Computed values

At the scalar-relativistic ωB97M-V level, a pair of neutral Tc and Au atoms in vacuum (lowest electronic state found, spin-unrestricted) (remark: unlike r2SCAN's) shows a difference between the numbers of majority- and minority-spin electrons at 0.8 Å of 2, a difference between the numbers of majority- and minority-spin electrons at 1.5 Å of 2, a difference between the numbers of majority- and minority-spin electrons at 2 Å of 4 and a difference between the numbers of majority- and minority-spin electrons at 2.2 Å of 4.
According to scalar-relativistic Hartree-Fock, a system of two uncharged Ag atoms in free space (lowest electronic state found, spin-unrestricted) (remark: unlike r2SCAN's) has a difference between the numbers of majority- and minority-spin electrons at 1.1 Å of 4 and a difference between the numbers of majority- and minority-spin electrons at 1.3 Å of 2.
According to scalar-relativistic r2SCAN, an isolated pair of neutral Ca and Ti atoms (lowest electronic state found, spin-unrestricted) has a difference between the numbers of majority- and minority-spin electrons at 2 Å of 4.
At the scalar-relativistic r2SCAN level, an isolated pair of neutral Be and Xe atoms (lowest electronic state found, spin-unrestricted) shows a difference between the numbers of majority- and minority-spin electrons at 2.6 Å of 0.00, a difference between the numbers of majority- and minority-spin electrons at 2.8 Å of 0.00, a difference between the numbers of majority- and minority-spin electrons at 3 Å of 0.00, a difference between the numbers of majority- and minority-spin electrons at 3.25 Å of 0.00, a difference between the numbers of majority- and minority-spin electrons at 3.5 Å of 0.00 and a difference between the numbers of majority- and minority-spin electrons at 3.75 Å of 0.00.
According to scalar-relativistic r2SCAN, a pair of neutral N and Tl atoms in vacuum (lowest electronic state found, spin-unrestricted) has a difference between the numbers of majority- and minority-spin electrons at 0.5 Å of 0.00, a difference between the numbers of majority- and minority-spin electrons at 0.6 Å of 0.00, a difference between the numbers of majority- and minority-spin electrons at 0.7 Å of 0.00, a difference between the numbers of majority- and minority-spin electrons at 0.8 Å of 0.00, a difference between the numbers of majority- and minority-spin electrons at 0.9 Å of 0.00 and a difference between the numbers of majority- and minority-spin electrons at 1 Å of 0.00.
According to scalar-relativistic r2SCAN, an isolated pair of neutral Ca and Co atoms (lowest electronic state found, spin-unrestricted) (remark: spin-contaminated, so the true ground state's may differ) has a difference between the numbers of majority- and minority-spin electrons at 2 Å of 1.
At the scalar-relativistic r2SCAN level, an isolated pair of neutral Sr and Ag atoms (lowest electronic state found, spin-unrestricted) shows a difference between the numbers of majority- and minority-spin electrons at 1.4 Å of 1, a difference between the numbers of majority- and minority-spin electrons at 1.5 Å of 1, a difference between the numbers of majority- and minority-spin electrons at 1.6 Å of 1, a difference between the numbers of majority- and minority-spin electrons at 1.8 Å of 1, a difference between the numbers of majority- and minority-spin electrons at 2 Å of 1 and a difference between the numbers of majority- and minority-spin electrons at 2.2 Å of 1.
According to scalar-relativistic r2SCAN, a pair of neutral O and Sb atoms in vacuum (lowest electronic state found, spin-unrestricted) has a difference between the numbers of majority- and minority-spin electrons at 0.2 Å of 1, a difference between the numbers of majority- and minority-spin electrons at 0.25 Å of 1, a difference between the numbers of majority- and minority-spin electrons at 0.3 Å of 1, a difference between the numbers of majority- and minority-spin electrons at 0.35 Å of 1, a difference between the numbers of majority- and minority-spin electrons at 0.4 Å of 3 and a difference between the numbers of majority- and minority-spin electrons at 0.45 Å of 3.
According to scalar-relativistic PBE0, a pair of neutral Pd and Pt atoms in vacuum (lowest electronic state found, spin-unrestricted) (remark: unlike r2SCAN's) has a difference between the numbers of majority- and minority-spin electrons at 0.45 Å of 2.
According to scalar-relativistic r2SCAN, an isolated pair of neutral Cu atoms (lowest electronic state found, spin-unrestricted) (remark: spin-contaminated, so the true ground state's may differ) has a difference between the numbers of majority- and minority-spin electrons at 1.1 Å of 0.00 and a difference between the numbers of majority- and minority-spin electrons at 1.2 Å of 0.00.
According to scalar-relativistic r2SCAN, a pair of neutral H and Ir atoms in vacuum (lowest electronic state found, spin-unrestricted) has a difference between the numbers of majority- and minority-spin electrons at 0.3 Å of 2, a difference between the numbers of majority- and minority-spin electrons at 0.35 Å of 2, a difference between the numbers of majority- and minority-spin electrons at 0.4 Å of 2, a difference between the numbers of majority- and minority-spin electrons at 0.45 Å of 2, a difference between the numbers of majority- and minority-spin electrons at 0.5 Å of 2 and a difference between the numbers of majority- and minority-spin electrons at 0.9 Å of 2.
According to scalar-relativistic r2SCAN, an isolated pair of neutral Fe and Xe atoms (lowest electronic state found, spin-unrestricted) has a difference between the numbers of majority- and minority-spin electrons at 0.7 Å of 0.00, a difference between the numbers of majority- and minority-spin electrons at 0.8 Å of 0.00, a difference between the numbers of majority- and minority-spin electrons at 0.9 Å of 0.00, a difference between the numbers of majority- and minority-spin electrons at 1 Å of 0.00, a difference between the numbers of majority- and minority-spin electrons at 1.1 Å of 0.00 and a difference between the numbers of majority- and minority-spin electrons at 1.2 Å of 2.
According to scalar-relativistic r2SCAN, an isolated pair of neutral Sc and Os atoms (lowest electronic state found, spin-unrestricted) has a difference between the numbers of majority- and minority-spin electrons at 0.3 Å of 3, a difference between the numbers of majority- and minority-spin electrons at 0.35 Å of 1, a difference between the numbers of majority- and minority-spin electrons at 0.4 Å of 1, a difference between the numbers of majority- and minority-spin electrons at 0.45 Å of 1, a difference between the numbers of majority- and minority-spin electrons at 0.5 Å of 1 and a difference between the numbers of majority- and minority-spin electrons at 0.6 Å of 1.
According to scalar-relativistic r2SCAN, a pair of neutral Zn and Cs atoms in vacuum (lowest electronic state found, spin-unrestricted) has a difference between the numbers of majority- and minority-spin electrons at 0.7 Å of 1, a difference between the numbers of majority- and minority-spin electrons at 0.8 Å of 1, a difference between the numbers of majority- and minority-spin electrons at 0.9 Å of 1, a difference between the numbers of majority- and minority-spin electrons at 1 Å of 1, a difference between the numbers of majority- and minority-spin electrons at 1.1 Å of 1 and a difference between the numbers of majority- and minority-spin electrons at 1.2 Å of 1.
At the scalar-relativistic r2SCAN level, a pair of neutral S and Xe atoms in vacuum (lowest electronic state found, spin-unrestricted) shows a difference between the numbers of majority- and minority-spin electrons at 0.25 Å of 2, a difference between the numbers of majority- and minority-spin electrons at 0.35 Å of 2, a difference between the numbers of majority- and minority-spin electrons at 0.4 Å of 2, a difference between the numbers of majority- and minority-spin electrons at 0.45 Å of 2, a difference between the numbers of majority- and minority-spin electrons at 0.5 Å of 2 and a difference between the numbers of majority- and minority-spin electrons at 0.6 Å of 2.
At the scalar-relativistic MP2 level, a pair of neutral Mo and Os atoms in vacuum (lowest electronic state found, spin-unrestricted) (remark: less sure, as one determinant describes the pair poorly; unlike r2SCAN's) shows a difference between the numbers of majority- and minority-spin electrons at 1.6 Å of 0.00 and a difference between the numbers of majority- and minority-spin electrons at 1.8 Å of 0.00.
According to scalar-relativistic ωB97M-V, an isolated pair of neutral Kr and Ru atoms (lowest electronic state found, spin-unrestricted) (remark: unlike r2SCAN's) has a difference between the numbers of majority- and minority-spin electrons at 0.3 Å of 2, a difference between the numbers of majority- and minority-spin electrons at 0.4 Å of 0.00 and a difference between the numbers of majority- and minority-spin electrons at 2.4 Å of 2.
According to scalar-relativistic r2SCAN, an isolated pair of neutral Zn and Xe atoms (lowest electronic state found, spin-unrestricted) has a difference between the numbers of majority- and minority-spin electrons at 0.8 Å of 0.00, a difference between the numbers of majority- and minority-spin electrons at 0.9 Å of 0.00, a difference between the numbers of majority- and minority-spin electrons at 1 Å of 0.00, a difference between the numbers of majority- and minority-spin electrons at 1.1 Å of 0.00, a difference between the numbers of majority- and minority-spin electrons at 1.2 Å of 0.00 and a difference between the numbers of majority- and minority-spin electrons at 1.3 Å of 0.00.
At the scalar-relativistic r2SCAN level, a pair of neutral N and Cd atoms in vacuum (lowest electronic state found, spin-unrestricted) shows a difference between the numbers of majority- and minority-spin electrons at 0.15 Å of 1, a difference between the numbers of majority- and minority-spin electrons at 0.2 Å of 1, a difference between the numbers of majority- and minority-spin electrons at 0.25 Å of 1, a difference between the numbers of majority- and minority-spin electrons at 0.3 Å of 1, a difference between the numbers of majority- and minority-spin electrons at 0.35 Å of 1 and a difference between the numbers of majority- and minority-spin electrons at 0.4 Å of 1.
At the scalar-relativistic PBE0 level, a pair of neutral O and W atoms in vacuum (lowest electronic state found, spin-unrestricted) (remark: unlike r2SCAN's) shows a difference between the numbers of majority- and minority-spin electrons at 1 Å of 2, a difference between the numbers of majority- and minority-spin electrons at 1.1 Å of 2, a difference between the numbers of majority- and minority-spin electrons at 1.2 Å of 2, a difference between the numbers of majority- and minority-spin electrons at 1.3 Å of 2, a difference between the numbers of majority- and minority-spin electrons at 1.4 Å of 2 and a difference between the numbers of majority- and minority-spin electrons at 1.5 Å of 2.
At the scalar-relativistic MP2 level, a pair of neutral Al and Mn atoms in vacuum (lowest electronic state found, spin-unrestricted) (remark: unlike r2SCAN's) shows a difference between the numbers of majority- and minority-spin electrons at 0.9 Å of 0.00, a difference between the numbers of majority- and minority-spin electrons at 1 Å of 0.00, a difference between the numbers of majority- and minority-spin electrons at 1.2 Å of 2, a difference between the numbers of majority- and minority-spin electrons at 1.3 Å of 2 and a difference between the numbers of majority- and minority-spin electrons at 1.4 Å of 2.
According to scalar-relativistic r2SCAN, an isolated pair of neutral Na and Pd atoms (lowest electronic state found, spin-unrestricted) has a difference between the numbers of majority- and minority-spin electrons at 2.2 Å of 1.
At the scalar-relativistic PBE0 level, a pair of neutral P and La atoms in vacuum (lowest electronic state found, spin-unrestricted) (remark: unlike r2SCAN's) shows a difference between the numbers of majority- and minority-spin electrons at 0.3 Å of 2, a difference between the numbers of majority- and minority-spin electrons at 0.45 Å of 2 and a difference between the numbers of majority- and minority-spin electrons at 1.4 Å of 0.00.
According to scalar-relativistic PBE0, a pair of neutral Sb and La atoms in vacuum (lowest electronic state found, spin-unrestricted) (remark: unlike r2SCAN's) has a difference between the numbers of majority- and minority-spin electrons at 0.6 Å of 4.